Computed values

* clean rhodium (111) surface, ordered monolayer of the alcohol C8H18O (R-OH → RO* + ½ H2, R = octyl): optB88-vdW on rev-vdW-DF2 geometries (remark: this kind of calculation missed its lab check) packing density with the lowest energy per molecule (out of 4.02, 4.6 and 5.36) 4.02 molecules/nm²
* pristine W(110), one impact of a neutral 50 eV Ar atom, incidence along the surface normal, impact parameters of 1.57 Å and 1.69 Å with respect to two first-layer W atoms, surface temperature 0 K, depth counted downward from the top host atom: r2SCAN molecular dynamics (remark: one trajectory, not a mean) kinetic energy of the projectile (at 108.4 fs) 13.45 eV
* dimerized Si0.5Ge0.5(100)-(2×1) with all dimer atoms singly capped by fluorine, etch step F2(g) → F (on a further Ge) + F (on the site's neighbour Si and a further Ge), with the surface's Si-Ge parted (the first reaction of F2 near the Si-Si back bond of (*Si)2SiF2; once the site has reacted with 1 F2), near the site: one Si that starts bonded to Si at 2.33, Ge at 2.39, Ge at 2.39 and Ge at 2.40 Å, 1.22 nm² cell: RPBE//r2SCAN+rVV10 (remark: r2SCAN+rVV10 missed its lab check on barriers; another bond may react more easily; one random arrangement of the alloy) activation barrier (from the adsorbed state) 0.13 eV, transition-state energy (relative to the separated reactants) 0.35 eV, reverse barrier 4.40 eV, overall barrier (largest rise from any state to a later one) 0.35 eV
* β-Si3N4 [P63/m], B on Si's site next to C on N's site, on the N site with 3 Si neighbours at a mean 1.73 Å, net spin 1 μB at charge +1 and 0 μB at charge 0: DD-r2SCAN (remark: from an extrapolated curve; such values missed their lab check) relaxation energy (charge +1, from the geometry of charge 0) 2.15 eV, Huang Rhys factor (charge +1, from the geometry of charge 0) 39